{"compound": "NH2-terminated α-cristobalite SiO2(101) at 4.9 NH2 nm⁻²", "system": "etch step (*O)SiF3 + HCl(g) → *OH + SiClF3(g) (HCl breaking the last Si-O back bond; once the site has reacted with 2 HF), 1.63 nm² supercell", "method": "r2SCAN+rVV10", "remark": "not checked against measurements; a better way to the gas may need less; the surface is metastable, as it has a lower form", "E_des of the gaseous product [eV]": 0.48}
{"compound": "slab of Si(110) whose top-layer atoms are each capped with one H", "system": "etch step (*Si)(*SiH)2SiH + Br(g) → (*Si)(*SiH)2Si• + HBr(g) (Br• taking H), 1.25 nm² supercell", "method": "rev-vdW-DF2//r2SCAN+rVV10", "remark": "not checked against measurements", "E_des of the gaseous product [eV]": 0.36}
{"compound": "β-Si3N4(0001) with 6.0 Si-H and 6.0 NH per nm²", "system": "etch step (*N)2(*NH)SiH + HF(g) + H2O(g) → (*N)(*NH)SiHF + *NH + H2O(g) (HF breaking the Si-N back bond (to *N), with H2O as the proton's relay), 1.50 nm² cell", "method": "r2SCAN+rVV10", "remark": "not checked against measurements; a better way to the gas may need less", "E_des of the gaseous product [eV]": 0.32}